Computed values

| Formula | Space group | System | Method | Remark | Result |
|---|---|---|---|---|---|
| Cs3 Dy1 S6 Tb2 | C2/m, No. 12 | Dy vacancy (V(Dy)), under the most favorable growth conditions for the defect | r²SCAN+rVV10 with HSE06 band edges | further charges may be stable | E_form at the VBM (q = +3) 1.57 eV; E_form at the VBM (q = +2) 2.14 eV; E_form at the VBM (q = +1) 2.54 eV; E_form at the VBM (q = 0) 4.04 eV; E_form at the VBM (q = -1) 4.96 eV; E_form at the VBM (q = -2) 6.13 eV |
| ordered CaGe₀.₅Si₀.₅N₂ | I4̄, No. 82 | substitutional C impurity at the N site (C(N)) | r²SCAN with HSE06 band edges | - | (+3/+2) CTL above the VBM 0.87 eV; (+3/+2) CTL below the CBM 4.14 eV; (0/-1) CTL above the VBM 1.90 eV; (0/-1) CTL below the CBM 3.11 eV |
| Sc(TeO3)F | Pnna | V on Sc's site, site 4d at 0.07 0.25 0.25 | r²SCAN with HSE06 band edges | - | full width at half maximum of the emission band at 300 K for electron capture at charge +1 0.75 eV |
| (001) β-tellurium dioxide surface | - | terminated by O over Te | r²SCAN+rVV10 | - | surface energy per unit area 0.2 J/m2 |
| Au1 P1 S4 | P1̄, No. 2 | substitutional O impurity at the S site (O(S)), 2i site at (0.19, 0.77, 0.48), under the growth conditions most favorable for the defect | r²SCAN+rVV10 with HSE06 band edges | - | E_form at the VBM (q = 0) 0.99 eV; E_form at the VBM (q = -1) 2.84 eV; E_form at the VBM (q = -2) 4.90 eV |
| (100) Ba3 La1 O9 Pt2 surface | C2/c, No. 15 | terminated by a half layer of O over a half layer of O and O | r2SCAN | - | surface energy per unit area 1.0 J/m2 |
| ordered Hf₀.₅Zr₀.₅O₂ | Pc, No. 7 | Sr-Sr pair (Sr(Hf)–Sr(Hf)), long-range-ordered alloy | HSE06 | the host may rearrange around Sr_Hf–Sr_Hf(0) | metastable (0/-1) CTL above the VBM 1.74 eV; metastable (0/-1) CTL below the CBM 3.84 eV |
| Sb2(SO4)3 | P21/c | F on O's site, site 4e at 0.09 0.55 0.24, in the growth that favours it most | r²SCAN with HSE06 band edges | - | E_form at the VBM (q = +1) -1.82 eV; E_form at the VBM (q = -1) 3.51 eV |
| 3C-silicon carbide | - | substitutional Ca impurity at the Si site (Ca(Si)), under the most favorable growth conditions for the defect | r²SCAN with HSE06 band edges | - | defect formation energy with EF halfway between the VBM and CBM 6.25 eV |
| CaAcAgTe3 | P21/m | Ag on Ca's site | r²SCAN+rVV10 with HSE06 band edges | further charges may be stable | (0/-1) CTL above the VBM 0.30 eV; (0/-1) CTL below the CBM 1.18 eV |
| zinc(II) selenide | - | substitutional Cr impurity at the Zn site (Cr(Zn)), under the most favorable growth conditions for the defect | r²SCAN with HSE06 band edges | - | defect formation energy with EF halfway between the VBM and CBM 0.85 eV |
| 2H-WS2 | P63/mmc | interstitial Si | r²SCAN+rVV10 with HSE06 band edges | - | (+2/+1) CTL above the VBM 0.82 eV; (+2/+1) CTL below the CBM 0.76 eV |
| (110) Mg4 N12 P6 Se1 surface | I4̄3m, No. 217 | terminated by a half layer of P over 2 N, from the bulk band edges | r2SCAN | - | electron affinity 1.5 eV |
| (100) Ir1 O6 Pd1 Sr2 surface | C2/m, No. 12 | terminated by Sr over O, from the bulk band edges | HSE06 | - | electron affinity 1.9 eV |
| (101̄4) K1 O2 Sc1 surface | R3̄m, No. 166 | terminated by O over KSc | r2SCAN | - | occupied surface-state level above the bulk VBM 0.16 eV; isotropic part of the surface stress tensor (positive for tension) 1.4 N/m |
| zinc(II) oxide | - | Li-Ag pair (Liᵢ–Ag(Zn)) | HSE06 | - | (+1/0) CTL above the VBM 0.61 eV; (+1/0) CTL below the CBM 1.92 eV |
| TiRh4Zn2Al | P4/mmm | (101) surface, ending in half a plane of Zn over 2 Rh | r2SCAN | - | outward shift δz of outer Zn atoms with respect to mid-slab -0.06 Å |
| La2 O6 Pd1 Zn1 | P2₁/c, No. 14 | H in an interstitial position (Hᵢ) | HSE06 | - | (+1/0) CTL above the VBM 2.07 eV; (+1/0) CTL below the CBM 0.86 eV; (0/-1) CTL above the VBM 2.58 eV; (0/-1) CTL below the CBM 0.36 eV |
| baddeleyite-type hafnia | - | Sr-F pair (Sr(Hf)–F(O)) | r2SCAN | the host may rearrange around F_O–Sr_Hf(+1) | (+1/-1) CTL above the VBM 0.23 eV |
| BaRuZn2Ga | P4/mmm | (110) surface, ending in 2 Zn over BaRuGa | r2SCAN | - | vacuum work function 3.8 eV |
| (0001) Al3 C1 Ta5 surface | P6₃/mcm, No. 193 | terminated by a half layer of Ta₂C over Ta₃Al₃ | r2SCAN | - | surface energy per unit area 2.8 J/m2 |
| (100) Cd2 Hg1 Se1 Te2 surface | Cmc2₁, No. 36 | terminated by Te over Cd | r²SCAN+rVV10 | - | isotropic part of the surface stress tensor (positive for tension) 0.6 N/m |
| (001) Bi2 Br1 Ho1 O4 surface | P4/mmm, No. 123 | terminated by a half layer of Br over Bi, from the bulk band edges | HSE06 | 4f levels left out | VBM depth below vacuum 7.4 eV |
| Cu2CdSnS4 | Pmn21 | N on S's site, site 4b at 0.26 0.15 0.36 | r²SCAN with HSE06 band edges | - | (0/-1) CTL above the VBM 0.09 eV; (0/-1) CTL below the CBM 1.04 eV |